Task: estimate the PW91+SOC result for a sheet of germanium monotelluride (GeTe).
Answer: conduction band minimum below the vacuum level 3.43 eV

Task: estimate the PBE+D3 result for Sn₂Cu₂AuAg₃ in Amm2 (pressure: 5 GPa).
Answer: average DOS within approximately ±0.2 eV of the Fermi level 0.260 states/eV per atom

Q: What does PBE give for antifluorite dimagnesium plumbide (+0.75% (001) biaxial strain) (remark: doubtful: the k-mesh, or the interpolation on it, may be too coarse)?
A: The average DOS within approximately ±0.2 eV of the Fermi level is 0.118 states/eV per atom.

Task: estimate the RPBE result for beryllium (Be) in P6₃/mmc (pressure: 4 GPa).
Answer: average DOS within approximately ±0.2 eV of the Fermi level 0.047 states/eV per atom